First-principles data

| Formula | Symmetry | Method | Remark | Result |
|---|---|---|---|---|
| CsTlK₂I₄ | #10 | DFT-r2SCAN | doubtful | harmonic mean of the directional hole effective masses 2.224 m0 |
| Ba2CdB2O6 | C2/m | DFT-PBEsol | - | average volume per atom 13.4 Å³ per atom |
| LaCoC2 | Amm2 | DFT-r2SCAN | - | ΔHf -0.35 eV atom⁻¹ |
| ordered AlAs₀.₇₅Sb₀.₂₅ | #156 | SG4 | - | transverse elastic wave velocity in the polycrystal 2.927 km/s; Debye temperature from elastic wave velocities 335.9 K |